First-principles data

According to r²SCAN+rVV10, the neutral point defect V_Se in rhombohedral ordered MgTe0.25Se0.75 (R3m, rhombohedral) (Se-rich) has a ΔE_f of 4.6 eV. At the DFT (r2SCAN) level, orthorhombic AlCuTi (Amm2, orthorhombic) shows a shear modulus G of 85 GPa and an E-modulus of 210 GPa.